Ni4B3 on a ZnSe (001) substrate by DFT-r2SCAN => interface energy 1.49 J/m²
PdH on a GaN (0001) substrate by DFT-r2SCAN => interface energy 0.26 J/m²
YZn on a Si (111) substrate by DFT-r2SCAN => interface energy -0.89 J/m²
NbRh3 on an InAlP2 (001) substrate by DFT-r2SCAN => interface energy -0.32 J/m²
YZn on an AlGaN2 (0001) substrate by DFT-r2SCAN => interface energy 0.07 J/m²
In on an O-terminated diamond (111) substrate by DFT-r2SCAN => interface energy -2.44 J/m²
ZrBi on a 6H-SiC (000-1) substrate by DFT-r2SCAN => interface energy 1.48 J/m²
Nb on a 4H-SiC (000-1) substrate by DFT-r2SCAN => interface energy 0.58 J/m²
NiP on a GaP (110) substrate by DFT-r2SCAN => interface energy 1.22 J/m²
ErSb on an AlGaSb2 (001) substrate by DFT-r2SCAN => interface energy 0.52 J/m²
LaS on β-Ga2O3(100) by DFT-r2SCAN => interface energy -2.36 J/m²
PtIn2 on AlN(000-1) by DFT-r2SCAN => interface energy 2.12 J/m²
Sc5Si3 on a Si (111) substrate, with interfacial Ca by DFT-r2SCAN => interface energy 0.47 J/m²
PtGa2 on diamond(110) by DFT-r2SCAN => interface energy 4.09 J/m²
ScNi2Ga on 6H-SiC(0001) by DFT-r2SCAN => interface energy 1.15 J/m²
Cr on a GaN (10-10) substrate by DFT-r2SCAN => interface energy 2.47 J/m²
La2Sb on a Si (001) substrate by DFT-r2SCAN => interface energy -0.06 J/m²
Nb6C5 on GaN(10-10) by DFT-r2SCAN => interface energy 1.46 J/m²
MgAu on a 6H-SiC (000-1) substrate by DFT-r2SCAN => interface energy 2.04 J/m²
HfMo2 on an AlN (10-10) substrate by DFT-r2SCAN => interface energy 2.36 J/m²
ZrZn2 on a ZnO (000-1) substrate by DFT-r2SCAN => interface energy -1.48 J/m²
GdSi on a Ge (001) substrate by DFT-r2SCAN => interface energy -0.13 J/m²
HfGa3 on a ZnO (000-1) substrate by DFT-r2SCAN => interface energy -1.81 J/m²
Cr3Ge on an O-terminated diamond (110) substrate by DFT-r2SCAN => interface energy -1.41 J/m²
TaGe2 on a diamond (001) substrate by DFT-r2SCAN => interface energy 4.26 J/m²
NiSi2 on a ZnSe (110) substrate by DFT-r2SCAN => interface energy 1.10 J/m²
TiAl2 on a 4H-SiC (0001) substrate by DFT-r2SCAN => interface energy 1.61 J/m²
ScPt on a H-terminated diamond (111) substrate by DFT-r2SCAN => interface energy 0.06 J/m²
NiAl on BAs(001) by DFT-r2SCAN => interface energy 1.45 J/m²
RhSi on CdSe(0001) by DFT-r2SCAN => interface energy 1.30 J/m²
LaZn on a Si (111) substrate by DFT-r2SCAN => interface energy 0.00 J/m²
NbGa3 on a ZnO (0001) substrate by DFT-r2SCAN => interface energy -0.80 J/m²